Computed values

ScTaPt4Ga2 [No. 187], at 3 GPa by DFT-r2SCAN -> volume change -1.486 %
Ba2In5Al3 [No. 115], at 2 GPa by DFT-r2SCAN -> volume change -3.888 %
SrMnSn [No. 129], at 2 GPa by DFT-r2SCAN -> volume change -4.223 %
C14 Laves phase TiCr2, at 9 GPa by DFT-r2SCAN -> volume change -3.855 %
Bi3Se4 [R-3m], at 1 GPa by r2SCAN+D3(BJ) -> volume change -2.788 %
Nb5Ni2 [No. 139], at 4 GPa by DFT-r2SCAN -> volume change -2.013 %
Ti3Pd5 [No. 123], at 5 GPa by DFT-r2SCAN -> volume change -2.630 %
TaSn3S2Se6 [No. 156], at 4.5 GPa by r2SCAN+D3(BJ) -> volume change -9.523 %
Ni5Co2Sn [No. 139], at 10 GPa by DFT-PBEsol -> volume change -4.322 %
Ir3Co4Rh [No. 99], at 4.5 GPa by DFT-r2SCAN -> volume change -1.617 %
Ca3Sc3Sn2TaO14 [P321], at 12 GPa by DFT-HSE06 -> volume change -8.929 %
Ti5WRu4 [No. 123], at 8 GPa by DFT-r2SCAN -> volume change -3.287 %
ScPt5Sb [No. 123], at 4.5 GPa by DFT-r2SCAN -> volume change -2.185 %
Na3InCl6 [No. 146], at 4 GPa by DFT-HSE06 -> volume change -11.97 %
PtTiNb2S8 [P3m1], at 1.5 GPa by r2SCAN+D3(BJ) -> volume change -3.371 %
FeNi2Ga [No. 123], at 2.5 GPa by DFT-PBEsol -> volume change -1.238 %
MgCdPbHgSe4 [No. 82], at 1.5 GPa by DFT-HSE06 -> volume change -3.090 %
SnTiSe4 [No. 112], at 1.5 GPa by DFT-r2SCAN -> volume change -6.521 %
Ni2Pd4Cu3In3 [No. 156], at 6 GPa by DFT-r2SCAN -> volume change -3.553 %
Ga3B2SbN3As3 [No. 157], at 4.5 GPa by DFT-r2SCAN -> volume change -3.935 %
TlLi2BiCl6 [No. 148], at 1 GPa by DFT-HSE06 -> volume change -5.547 %
Hf2GaC [No. 160], at 6 GPa by DFT-r2SCAN -> volume change -3.740 %
RuCoIr6 [P4/mmm], at 5 GPa by DFT-r2SCAN -> volume change -1.340 %
Hf2Pt2S3Se5 [No. 156], at 2 GPa by r2SCAN+D3(BJ) -> volume change -4.969 %
Y3AlTe6 [No. 148], at 1 GPa by DFT-HSE06 -> volume change -2.750 %
GaAl3B2N6 [No. 156], at 5 GPa by DFT-r2SCAN -> volume change -2.011 %
Mg4IrPtAl2 [No. 187], at 6 GPa by DFT-r2SCAN -> volume change -5.312 %
AgCuCl6 [R-3], at 1.5 GPa by DFT-r2SCAN -> volume change -5.133 %
LiICl2 [P63/mmc], at 0.5 GPa by DFT-HSE06 -> volume change -2.668 %
RbNiO6I [No. 149], at 4.5 GPa by DFT-HSE06 -> volume change -6.895 %
VCr7 [No. 139], at 2 GPa by DFT-r2SCAN -> volume change -0.737 %
Sr2HfTiO6 [No. 123], at 2.5 GPa by DFT-HSE06 -> volume change -1.317 %